Simulation summary

La2CrMoO6 (I4/m) / GGA-PBE / largest atomic moment 2.07 μB / magnetisation 0.00 T
Cs₂FeVO₅ (P2₁) / r2SCAN meta-GGA / largest atomic moment 3.53 μB / magnetisation 0.00 T / lead of parallel spins over the best other order -287 meV per magnetic atom
Rb3La2Ir2O12 (P-4m2) / r2SCAN meta-GGA / largest atomic moment 0.50 μB / magnetisation 0.00 T / size of the spin polarisation at Fermi level 0.0 % / lead of parallel spins over the best other order -3 meV per magnetic atom
K₂CuF₄ (Cmce) / r2SCAN+rVV10 (remark: the magnetic order is undecided) / largest atomic moment 0.76 μB / magnetisation 0.11 T / lead of parallel spins over the best other order 0.0 meV per magnetic atom